Simulation summary

- trigonal SnGe2(11-20) slab (#164), 6.4 Å film with H-terminated surfaces: DFT (PBE) CBM depth below vacuum 3.77 eV
- B1 scandium monoselenide(001) slab, thickness t = 10.9 Å: PET-OMAD-S (machine-learned potential) surface formation energy 0.44 J m-2
- TaTiZnSi (Fmmm): r2SCAN meta-GGA (remark: doubtful: it includes the strain energy of another functional's geometry) ΔE_mix vs. Pmmm Ti2ZnSi and Pmmm Ta2ZnSi -26.57 meV per atom
- tetra-auricupride (CuAu), (110) slab, thickness t = 8.0 Å: r2SCAN meta-GGA work function Φ 4.94 eV